Calculated properties

HSE06 predicts that ordered Hf<sub>0.75</sub>Ti<sub>0.25</sub>Se<sub>2</sub> in P1, no. 1 has a calculated electronic band gap of 1.11 eV. HSEsol predicts that Th<sub>2</sub>S<sub>2</sub>SeH<sub>2</sub> in R-3m, no. 166 has a calculated electronic band gap of 3.45 eV. HISS predicts that Pd<sub>4</sub>Si(1 0 0) in P4/nbm, no. 125 (film 11.0 angstroms in thickness) has a calculated electronic band gap of 0.00 eV. r²SCAN gives InAu<sub>3</sub>Y<sub>3</sub>Mg<sub>2</sub>(0 1 0) in Amm2, no. 38 (film 19.5 angstroms in thickness) a calculated electronic band gap of 0.00 eV. HSE06 predicts that La2PtSi2 in C2/m has a calculated electronic band gap of 0.00 eV. HSEsol gives the (100) surface of SrIr2In2 in P4/nmm (4.5 Å film) a calculated electronic band gap of 0.00 eV. HSE06 predicts that Ba4Au3 in R-3m has a calculated electronic band gap of 0.00 eV. HSE12s+SOC gives Rh<sub>2</sub>BaGeP(1 0 0) in I4mm, no. 107 (film 6.0 angstroms in thickness) a calculated electronic band gap of 0.00 eV.